DFT results

According to r2SCAN+U, Ga2MnMoO6 (C2/c, no. 15) has a valence-band separation Ev1 − Ev2 within the VBM spin channel of 0.07 eV.
At the r²SCAN level, Ca2O6OsSc (P21/c, no. 14) shows a valence-band separation Ev1 − Ev2 within the VBM spin channel of 0.20 eV.
According to r2SCAN+rVV10, Cl2CuI2Rb2 (Cmce, no. 64) has a valence-band separation Ev1 − Ev2 within the VBM spin channel of 0.00 eV.
At the r2SCAN+U level, AlCu2FeO4 (P-3m1, no. 164) shows a valence-band separation Ev1 − Ev2 within the VBM spin channel of 0.00 eV.
According to r²SCAN, CsF6NaNp (P-31c, no. 163) has a valence-band separation Ev1 − Ev2 within the VBM spin channel of 0.00 eV.
At the r²SCAN level, Fr3O4Pt (I4/mmm, no. 139) shows a valence-band separation Ev1 − Ev2 within the VBM spin channel of 0.15 eV.
According to r2SCAN+rVV10, C16H8O10V2 (I4122) has a valence-band separation Ev1 − Ev2 within the VBM spin channel of 0.00 eV.
At the r²SCAN level, F6Fr2KPb (Fm-3m, no. 225) shows a valence-band separation Ev1 − Ev2 within the VBM spin channel of 2.92 eV.